Simulation summary

1. cubic Al (aluminum) (#225), at 6 GPa: GGA-PBE electronic DOS in a window of about ±0.2 eV centered on the Fermi energy 0.368 states/eV per atom, mean magnitude of the group velocity on the Fermi surface 14.77 10⁵ m/s
2. β-tin germanium: LDA electronic DOS in a window of about ±0.2 eV centered on the Fermi energy 0.418 states/eV per atom, mean magnitude of the group velocity on the Fermi surface 13.14 10⁵ m/s